With r2SCAN meta-GGA, we obtain for ordered FeAs0.5P1.5 (Pm) an effective mass of electrons of 1.30 m_e.
Calculations on C6H10Ba2O12S2 (P21/m) with r²SCAN+rVV10 yield an effective mass of electrons of 5.10 m_e.
Calculations on Fe9O32P8Zn3 (P-1) with r²SCAN+U yield an effective mass of electrons of 0.69 m_e.
Calculations on PbBi2Te2S2 (R-3m) with r²SCAN+rVV10 yield an effective mass of electrons of 0.15 m_e.